## 2H-MoS2, Re–F defect pair (Re_Mo–F_S), 2H polytype, at the measured lattice, charge 0, atom: Re with 5 S at 2.31 to 2.37 Å and 1 F at 2.94 Å, part of the defect
r2SCAN ΔSCF results
remark: such values missed their lab check, which had only other elements; the frozen core may make Re's shifts too large
Re 4f BE shift referenced to the rhenium-on-molybdenum defect with charge +1: -1.49 eV
initial-state term of ΔEB(Re 4f) (reference: Re on the Mo site, defect charge +1): -1.49 eV
Re 4f XPS shift due to final-state effects (referenced to rhenium substituting for molybdenum in the +1 charge state): 0.00 eV